{"compound": "the second transition state in the aqueous cleavage of the Si-N bond of SiF3-NHSi(OH)3 (a cluster model of silicon nitride) by HF2⁻", "system": "3 further explicit waters, etchant at 1 mol/L, associative path; at this point: H transfer", "method": "B3LYP-D4/C-PCM", "interatomic distance r(Si-N) for the bond to the departing group [angstrom]": 1.791, "magnitude of the imaginary wavenumber [1/cm]": 996}
{"compound": "bromellite (beryllium oxide)", "system": "H interstitial migration, path: the lowest for long-range travel within one plane, charge -1", "method": "PBEsol", "remark": "not checked against measurements", "lowest principal value of the migration dipole tensor, P_saddle − ⟨P_ground⟩ with the ground state averaged over its orientations (positive when it dilates the lattice) [eV]": -0.1, "intermediate principal component of the activation elastic dipole, saddle point minus orientation-averaged ground state (positive if it expands the crystal) [eV]": 2.2, "maximum eigenvalue of the elastic dipole difference P_saddle − ⟨Pgs⟩, with ⟨ ⟩ the average over orientations (positive = expansive) [eV]": 12.5}
{"compound": "gaseous SiBr(OMe)", "system": "name: bromo(methoxo)silicon", "method": "ωB97X-D3(BJ)", "zero-point energy [eV]": 1.198, "harmonic wavenumber of the lowest-frequency vibration [1/cm]": 40, "maximum harmonic vibrational wavenumber [1/cm]": 3161}
{"compound": "monoclinic gallium oxide", "system": "Ga vacancy defect, charge -2, spin 1/2, on the Ga site with 4 O at a mean 1.84 Å, about Cs symmetry, nucleus: Ga with 6 O at 1.91 to 2.11 Å, 1.98 Å from the atom with the most spin, mean of 2 alike", "method": "r2SCAN on HSE06 geometries", "remark": "the state is in doubt", "⁶⁹Ga quadrupole coupling constant [MHz]": 11.1, "N↑ − N↓ in the atom's Voronoi cell [electrons]": -0.008}
{"compound": "Si(110) with adsorbed H covering the rest of the surface", "system": "band of the Si-H stretch of SiH bonded to three Si (2 modes per cell) at the reacting site before the step SiH2Cl2(g) → SiH2Cl* + Cl* (at two bonded surface atoms (bare Si and bare Si)), 1.3 nm² cell", "method": "rev-vdW-DF2", "harmonic vibrational frequency (intensity-weighted average) [1/cm]": 2069}
{"compound": "clean (001) surface of C54-type TiSi₂", "system": "reaction HfCl4 → HfCl3* + Cl* at a full inhibitor layer of ethanol (bound by EtOH → C2H5O* + H*; 5.1 per nm²), 1.57 nm² cell, gas at 10 Pa", "method": "transition-state theory on rev-vdW-DF2//r2SCAN+rVV10", "remark": "not checked against measurements; from a constrained structure, not a true saddle; other bonds change too; the inhibitors move aside, over an unknown barrier; the product can fall back, so it assumes a further step that takes 1 s; the slab has a lower form; the top may be a constrained point on the way into the layer; with estimated vibrations", "log₁₀ of the net reaction rate per surface site (s⁻¹) at 150 °C, side reactions ignored": -17.8, "log₁₀ of the net reaction rate per surface site (s⁻¹) at 250 °C, side reactions ignored": -17.0, "log₁₀ of the net reaction rate per surface site (s⁻¹) at 350 °C, side reactions ignored": -16.5}
{"compound": "non-crystalline Si₃N₄ with 4.3 surface NH₂ and 4.3 surface NH per square nanometer", "system": "reaction N-H* + AsH3 → N-AsH2* + H2, 1.16 nm² cell, gas at 10 Pa", "method": "transition-state theory on r2SCAN+rVV10", "remark": "this method missed its lab check on sticking probabilities; its edge-sharing tetrahedra may be unusually reactive; one patch of a glass that a learned potential made; the saddle covers only part of the step; the slab has a lower form", "log10 of the forward prefactor in s⁻¹ at 250 °C, with the adsorbed state as the initial state": 11.0, "log10 of the rate constant from the adsorbed state in s⁻¹ at 250 °C": -10.9}
{"compound": "dicobalt hexacarbonyl tert-butylacetylene adsorbed on bare NiSi(010), in the setting Pnma, whose b is the shortest axis", "system": "coverage 0.44 per nm², intact", "method": "r2SCAN+rVV10", "remark": "partly dissociated, with a bond stretched by over 18%; the thin slab distorts; the surface is metastable, as it has a lower form; a bond of the surface opens", "shortest bond from adsorbate C to surface Si [angstrom]": 1.84, "shortest bond from adsorbate C to surface Ni [angstrom]": 1.85, "shortest bond from adsorbate O to surface Si [angstrom]": 1.78, "maximum change in Co–C bond length upon adsorption [angstrom]": 0.897, "largest change in d(Co–Co) from the free to the adsorbed molecule [angstrom]": 0.169, "maximum change in C–O bond length upon adsorption [angstrom]": 0.130}